SiICH₃(ads) on hex. MoSi₂(10-11) (Si-term.) was studied in rev-vdW-DF2, where its shortest bond from adsorbate Si to surface Si equals 2.38 Å, its shortest bond from adsorbate Si to surface Mo equals 2.50 Å, its shortest bond from adsorbate I to surface Si equals 2.86 Å, its C-H bond length within the adsorbate equals 1.10 Å, its C-Si bond length within the adsorbate equals 1.89 Å and its Si-I bond length within the adsorbate equals 2.68 Å. Si-terminated PtSi(011) slab (axes b < a < c) carrying adsorbed SiCl₂ was studied in rev-vdW-DF2, where its shortest bond from adsorbate Si to surface Si equals 2.45 Å, its shortest bond from adsorbate Si to surface Pt equals 2.46 Å and its longest Cl-Si bond length within the adsorbate equals 2.10 Å. SiH₃SiHSiH₃ coadsorbed with a pre-existing Cp adlayer (1.9 per nm²) on Ni/Si-terminated NiSi(111) (simulation cell of 1.54 nm² in the surface plane) was studied in rev-vdW-DF2, where its shortest bond from adsorbate Si to surface Si equals 2.37 Å, its longest Si-H bond length within the adsorbate equals 1.51 Å and its longest Si-Si bond length within the adsorbate equals 2.36 Å. SiIOH adsorbate on the silicon-terminated (112) face of tetragonal-phase WSi₂ was studied in rev-vdW-DF2, where its shortest bond from adsorbate Si to surface Si equals 2.29 Å, its shortest bond from adsorbate Si to surface W equals 2.52 Å, its O-H bond length within the adsorbate equals 0.97 Å, its O-Si bond length within the adsorbate equals 1.66 Å and its Si-I bond length within the adsorbate equals 2.52 Å. SiH₃SiH₂ adsorbed on the Si-terminated NiSi₂(111) surface was studied in rev-vdW-DF2, where its shortest bond from adsorbate Si to surface Si equals 2.35 Å, its longest Si-H bond length within the adsorbate equals 1.50 Å and its Si-Si bond length within the adsorbate equals 2.35 Å. cyclo[CH(SiH3)CHCHCHCH] adsorbed on Si-terminated C54-TiSi2(111) was studied in rev-vdW-DF2 (remark: some starts fell apart, so it may be short-lived), where its shortest bond from adsorbate Si to surface Si equals 2.85 Å, its shortest bond from adsorbate Si to surface Ti equals 2.92 Å, its shortest bond from adsorbate H to surface Ti equals 1.89 Å, its longest Si-H bond length within the adsorbate equals 1.61 Å, its Si-C bond length within the adsorbate equals 1.94 Å and its longest C-C bond length within the adsorbate equals 1.49 Å. Within rev-vdW-DF2, SiH₂Br adsorbed on the Si-terminated NbSi₂(10-12) surface (remark: some starts fell apart, so it may be short-lived) is found to have a shortest bond from adsorbate Si to surface Si of 2.48 Å, a shortest bond from adsorbate Si to surface Nb of 2.60 Å, a shortest bond from adsorbate H to surface Nb of 1.88 Å, a longest Si-H bond length within the adsorbate of 1.74 Å and a Si-Br bond length within the adsorbate of 2.25 Å.